At the r²SCAN level, neutral v_Se in Sr4GeSeI2 [P2/m, #10] (32 atoms per supercell) shows a computed largest Eg near the Fermi energy of 0.455 eV and a computed electronic gap between occupied and empty levels of 0.455 eV.
At the EAM (force field) level, Fe8Ni [I4/mmm] shows a cell volume per atom of 12 A^3/atom.
According to r²SCAN, AlCoTi [I4mm, #107] has a DOS within ~0.4 eV of EF of 0.892 states/eV per atom.
At the r²SCAN level, a (001)-oriented surface of ZnAu [P2_13, #198] (5.0-Å-thick slab) shows a γ_surf of 0.8 J m⁻².
At the HSE06+D3 level, a sheet of ZrSn3Se8 [P2/m] (2 layers) shows a conduction band minimum below the vacuum level of 5.7 eV.
According to WC, Sr4Ru2CoNiSi4 [I-42m] has a DOS within ~0.4 eV of EF of 0.584 states/eV per atom.
At the r²SCAN level, Cd_Ga (site 2 of 2) in Ga2In3AsSb4 [C2, #5] (1 in every 6 substituted) shows a cell length a of 6.296 angstrom, a b lattice parameter of 31.74 angstrom, a cell parameter along the c axis of 4.465 angstrom, a mean dopant–neighbour distance over the 4 closest atoms of 2.788 angstrom and a ΔV_atom/V_atom of 0.843 %.
According to HISS, neutral Cd_Te in Cd7Se5Te2 [I-4m2, #119] (28 atoms per supercell) has a computed largest Eg near the Fermi energy of 1.002 eV, a computed electronic gap between occupied and empty levels of 0.000 eV and a maximum local spin moment of 0.048 Bohr magnetons.
According to r²SCAN, Ag substituting for Pd in SrPdAs [P63/mmc] (1 in 8) (remark: doubtful) has a DOS within ~0.4 eV of EF of 0.548 states/eV per atom.
At the r²SCAN+D3(BJ) level, HfSn2S5Se [Cm] shows a CBM effective mass of 0.69 m_e.
At the GGA-PBEsol level, a (110)-oriented surface of rock-salt tin monoarsenide (8.1-Å-thick slab) shows a work function φ of 4.8 eV.
According to r²SCAN, a (110)-oriented surface of AlZnMg3 [C2/m, #12] (16.7-Å-thick slab) has a computed bandgap energy of 0.0 eV.
According to optB88-vdW, the (10-10) surface of PtAl4Si [R-3m] (3.7 Å film) has a DOS within ~0.2 eV of EF of 0.426 states/eV per atom.
According to HSE, neutral Nb_Zr (site 1 of 3) in Al2NbZr3C2 [P3m1, #156] (vs. pure elements, 32 atoms/cell) (remark: doubtful: it includes the strain energy of another functional's geometry) has a ΔEf of 0.4 eV.
At the LDA level, the (11-20) surface of Al5P2Sb3 [R3m] (6.2 Å film) (remark: doubtful: it includes the strain energy of another functional's geometry) shows a γ_surf of 0.8 J m⁻².
At the GGA-PBEsol level, Cu_Cd (site 2 of 2) in Zn3Cd2Be2S7 [Cm, #8] (1 in every 6 substituted) (remark: doubtful) shows a net μ_spin per cell of 0.222 Bohr magnetons and a maximum local spin moment of 0.086 Bohr magnetons.
At the HSE12+SOC level, LuHf2In5 [Cmmm] shows a cell volume per atom of 23 A^3/atom.
At the r²SCAN-L level, Cd_Co in CoFeMn2N4 [I-4, #82] (1 in every 4 substituted) (remark: doubtful: it includes the strain energy of another functional's geometry) shows a substitutional energy of 2.0 eV.
According to GGA-PBEsol, a (110)-oriented surface of Pd4Mn [I4/m, #87] (12.9-Å-thick slab) (remark: not the ground state) has a magnetization M of 0.9 μB/atom.
At the HISS level, a (100)-oriented surface of zirconium disulphide [P2_1/m, #11] (14.4-Å-thick slab) shows a computed bandgap energy of 2.4 eV. When bulk ZrS2 (phase not stated) is measured, the band gap is 1.68 eV (single crystal, 298 K, indirect, E perpendicular to c, optical transmission).
At the rigid-ion Morse (force field) level, a (010)-oriented surface of Al2Si2O7 [C2/m, #12] (8.1-Å-thick slab) shows a γ_surf of 2.4 J m⁻².
At the r²SCAN+rVV10+SOC level, Au7Pd [Fm-3m, #225] shows a DOS within ~0.4 eV of EF of 0.296 states/eV per atom.
According to PET-OMAD-S (machine-learned potential), neutral N_i in Ti4ZrHfN6 [P3m1, #156] (vs. pure elements, 48 atoms/cell) has a ΔEf of 4.0 eV.
According to GGA-PBEsol, Ni2Nb2GeSi [Pmc2_1, #26] has a ΔEf of -0.7 eV per atom.
According to r²SCAN, PbScIO6 [P312, #149] has a cell volume per atom of 15 A^3/atom.
According to TASK, In_Ge in SnGe4SiN8 [I-4, #82] (1 in every 8 substituted) has a net μ_spin per cell of 1 Bohr magnetons and a maximum local spin moment of 0.393 Bohr magnetons.
According to r²SCAN, Ag2AuPt [R-3m, #166] has a ΔEf of -0.1 eV per atom.
According to GW (G₀W₀@r²SCAN), As_Mo in orthorhombic molybdic anhydride (25% As-doped) has a computed largest Eg near the Fermi energy of 1.509 eV and a computed electronic gap between occupied and empty levels of 1.509 eV. Measurements on undoped MoO3 (Pnma) find an optical gap of 3.05 eV (approximate).
According to rMS-RPBEl, neutral v_La in Ru2LaSb2 [P4/nmm, #129] (30 atoms per supercell) has a DOS within ~0.4 eV of EF of 0.636 states/eV per atom.
At the r²SCAN level, neutral v_Sn in Sn2Pd3S2 [I2_13, #199] (vs. pure elements, 28 atoms/cell) (remark: doubtful: the cells may differ in a second way, such as a distortion that only some of them made, so their differences needn't come from the stated change) shows a ΔEf of 1.2 eV.
At the HSE level, Pt2CoNi3 [Pm, #6] shows a computed bandgap energy of 0.0 eV.
At the vdW-DF-cx level, Zn3STe2 [Cc, #9] shows a direction-averaged hole mass mh (harmonic mean) of 0.260 m_e.